Relaxed structures from a DFT study of P substituting for Ti at the (101) twin boundary in C54 TiSi2

They can include metastable forms and reference structures, such as a clean host or a free molecule. Learned potentials proposed many of the starting structures, and made any amorphous part.

A bicrystal and its third vector (PSi112Ti55), relaxed in r2SCAN:
168
Lattice="8.228 4.885 0.0078 -8.228 4.885 -0.0012 0.0159 0.0195 28.9997" pbc="T T T"
Si -6.572 5.112 -0.001
Ti 1.04 1.701 1.985
Ti -5.151 4.144 1.976
Si 0.292 4.14 2.04
Ti 3.075 4.143 1.985
Si -4.402 6.584 2.04
Ti 1.037 6.584 1.984
Si 3.825 6.583 2.042
Si 0.29 9.024 2.04
Si -1.756 1.709 2.061
Si -2.357 4.151 2.062
Si 5.873 4.152 2.071
Si -1.757 6.594 2.069
Si -0.307 0.539 4.126
Si -3.805 2.985 4.123
Ti -1.028 2.978 4.124
Si 1.759 2.958 4.104
Si 4.422 2.985 4.135
Si -5.87 5.399 4.101
Ti -3.085 5.428 4.133
Si -0.307 5.425 4.13
Si 2.358 5.4 4.104
Ti 5.146 5.426 4.138
Si 1.76 7.843 4.1
Ti -1.029 7.867 4.136
Si -2.369 1.82 6.204
Si 0.316 1.799 6.198
Ti 1.025 4.243 6.189
Si -4.419 4.251 6.188
Si -1.757 4.258 6.191
Si 3.804 4.252 6.201
Si 6.478 4.273 6.207
Ti -5.141 6.69 6.184
Si -2.353 6.709 6.211
Si 0.312 6.689 6.191
Ti 3.086 6.693 6.184
Ti 1.035 9.131 6.187
Ti -1.032 0.636 8.308
Ti -3.086 3.096 8.287
Si -0.316 3.067 8.256
Si 2.361 3.084 8.272
Ti 5.143 3.108 8.311
Si -6.467 5.528 8.274
Si -3.814 5.536 8.263
Ti -1.011 5.505 8.265
Si 1.757 5.525 8.27
Si 4.409 5.546 8.278
Si -0.302 7.953 8.268
Si 2.373 7.969 8.275
Si -1.928 6.758 10.2
Si 0.305 4.343 10.323
Si 5.773 4.484 10.342
Si 0.416 9.269 10.276
Ti 1.019 1.911 10.373
Si -1.729 1.95 10.38
Si -2.342 4.349 10.371
Ti -5.12 4.364 10.352
Ti 3.061 4.369 10.359
Si -4.433 6.817 10.369
Ti 1.046 6.799 10.37
Si 3.827 6.802 10.36
P -0.946 7.493 12.055
Si 1.774 3.19 12.441
Si -5.87 5.645 12.427
Si 2.393 5.65 12.446
Si 1.892 8.11 12.446
Si -0.348 0.677 12.527
Si -3.804 3.246 12.457
Ti -1.038 3.174 12.501
Si 4.327 3.245 12.501
Si -0.123 5.472 12.475
Ti -3.015 5.685 12.468
Ti 5.147 5.689 12.535
Si 6.604 4.547 14.377
Ti 3.077 2.048 14.505
Si 0.423 2.064 14.485
Si -2.413 2.258 14.51
Ti -7.129 4.509 14.524
Si -4.458 4.509 14.507
Ti 1.057 4.52 14.518
Si 3.719 4.498 14.537
Si -1.633 4.746 14.477
Ti 3.103 6.948 14.507
Si -2.468 7.12 14.533
Si 0.462 6.946 14.633
Si -0.28 0.791 16.513
Si -3.784 3.226 16.547
Ti -1.018 3.248 16.471
Ti 5.186 5.665 16.478
Ti -1.019 8.117 16.475
Si 1.776 3.226 16.579
Si 4.429 3.219 16.56
Si -5.845 5.673 16.594
Ti -3.059 5.659 16.552
Si -0.276 5.679 16.613
Si 2.381 5.677 16.591
Si 1.801 8.117 16.603
Ti 1.056 1.949 18.645
Si -1.724 1.974 18.597
Ti -5.108 4.39 18.646
Si -2.331 4.415 18.628
Ti 3.115 4.392 18.649
Si 5.898 4.42 18.61
Si 3.847 6.828 18.645
Si -1.729 6.864 18.623
Si 0.335 9.275 18.645
Si 0.35 4.391 18.661
Si -4.392 6.833 18.658
Ti 1.071 6.832 18.665
Ti -0.999 0.687 20.685
Ti -3.055 3.125 20.694
Si -0.285 3.125 20.717
Si 2.396 3.111 20.729
Ti 5.176 3.13 20.699
Si -6.448 5.554 20.725
Si -3.771 5.569 20.726
Ti -0.993 5.572 20.702
Si 1.787 5.553 20.736
Si 4.457 5.569 20.718
Si -0.275 8.015 20.72
Si 2.395 7.996 20.731
Si 0.344 1.843 22.792
Si -2.331 1.86 22.779
Ti -7.167 4.285 22.81
Si -4.393 4.287 22.788
Si -1.72 4.304 22.781
Ti 1.06 4.284 22.818
Si 3.836 4.286 22.794
Si 6.509 4.305 22.785
Ti -5.112 6.728 22.816
Si -2.331 6.746 22.785
Si 0.343 6.729 22.795
Ti 3.12 6.727 22.819
Si -0.277 0.581 24.855
Si -3.773 3.025 24.856
Ti -0.998 3.022 24.856
Si 1.79 2.995 24.898
Si 4.453 3.024 24.862
Si -5.84 5.437 24.896
Si 2.388 5.438 24.898
Ti -3.052 5.465 24.863
Si -0.276 5.467 24.862
Ti 5.176 5.464 24.863
Ti -0.998 7.907 24.863
Si 1.79 7.88 24.898
Si -1.725 1.749 26.921
Si -2.325 4.19 26.921
Si 5.903 4.191 26.929
Si -1.726 6.633 26.928
Ti 1.07 1.74 27.016
Ti -5.121 4.183 27.008
Si 0.322 4.181 26.958
Ti 3.108 4.182 27.016
Si -4.371 6.622 26.956
Ti 1.07 6.625 27.016
Si 3.857 6.622 26.958
Si 0.321 9.065 26.957
Si 2.474 2.688 28.999
Ti -3.054 2.893 28.992
Si -0.394 2.895 28.99
Si 1.675 5.133 29
Si -3.688 5.338 28.998
Ti -1.028 5.335 28.999
Si 4.54 5.337 29
Ti 7.199 5.335 28.999
Si 2.473 7.574 29
Ti -3.053 7.778 28.999
Si -0.393 7.779 28.997

A bicrystal and its third vector (PSi56Ti27), relaxed in r2SCAN:
84
Lattice="8.228 0 -0.0086 0 4.885 -0.0038 -0.0303 -0.0225 29.0128" pbc="T T T"
Si 4.535 0.449 -0.005
Ti 7.193 0.447 -0.005
Si 2.467 2.681 -0.006
Ti 5.169 2.889 -0.004
Si 7.827 2.891 -0.007
Ti 1.046 1.716 1.972
Si 3.836 1.713 2.033
Si 0.299 4.155 2.031
Ti 3.088 4.159 1.972
Si 6.48 1.725 2.063
Si 5.884 4.168 2.063
Si 2.365 0.529 4.09
Ti 5.155 0.559 4.129
Si 7.93 0.557 4.123
Si 1.77 2.974 4.087
Si 4.432 3.002 4.121
Ti 7.209 2.997 4.125
Si 0.321 1.82 6.174
Ti 3.096 1.824 6.173
Si 5.877 1.841 6.206
Ti 1.041 4.262 6.17
Si 3.822 4.268 6.186
Si 6.485 4.285 6.195
Si 1.772 0.672 8.235
Si 4.42 0.674 8.26
Ti 7.209 0.652 8.281
Si 2.371 3.11 8.254
Ti 5.158 3.119 8.31
Si 7.925 3.091 8.262
Si 0.4 4.385 10.223
Ti 1.045 1.925 10.333
Si 6.414 1.96 10.29
Si 3.818 1.939 10.359
Ti 3.065 4.387 10.351
Si 5.818 4.454 10.351
Si 2.335 0.756 12.419
P 7.421 1.983 12.366
Si 1.782 3.223 12.423
Si 7.494 4.299 12.351
Ti 5.122 0.756 12.513
Si 4.272 3.207 12.494
Ti 2.975 2.008 14.507
Si 5.728 2.223 14.524
Ti 1.019 4.449 14.542
Si 3.678 4.46 14.55
Si 6.547 4.593 14.515
Si 0.324 1.987 14.55
Ti 5.093 0.724 16.533
Ti 7.128 3.157 16.501
Si 2.292 0.732 16.606
Si 7.887 0.713 16.587
Si 1.701 3.162 16.61
Si 4.354 3.166 16.574
Si 6.421 1.904 18.633
Si 5.814 4.348 18.635
Ti 0.985 1.88 18.675
Si 3.765 1.882 18.665
Si 0.255 4.324 18.673
Ti 3.034 4.327 18.662
Si 1.702 0.602 20.75
Si 4.374 0.618 20.737
Ti 7.149 0.617 20.717
Si 2.311 3.045 20.745
Ti 5.093 3.061 20.716
Si 7.866 3.058 20.74
Si 0.261 1.776 22.809
Ti 3.037 1.776 22.833
Si 5.815 1.792 22.801
Ti 0.978 4.216 22.833
Si 3.754 4.22 22.808
Si 6.426 4.235 22.802
Si 2.304 0.485 24.912
Ti 5.093 0.513 24.877
Si 7.87 0.514 24.875
Si 1.709 2.927 24.912
Si 4.37 2.958 24.876
Ti 7.148 2.955 24.878
Si 6.417 1.681 26.94
Si 5.822 4.123 26.94
Ti 0.984 1.672 27.028
Si 3.776 1.669 26.968
Si 0.237 4.112 26.968
Ti 3.027 4.114 27.03
Si 1.636 0.218 29.006
